DFT results

compound, symmetry, system, method, remark, CQ(⁷⁵As) [MHz]
zinc-blende GaAs, F-43m, "Au on Ga's site, charge +1, spin 3/2, about C3v symmetry, nucleus: As with 3 Ga at 2.46 to 2.47 Å and 1 Au at 2.53 Å, 2.53 Å from the atom with the most spin", DD-PBE0 on HSE06 geometries, "the ground state is unsure; rough, as it's sensitive to the k-mesh", 76.2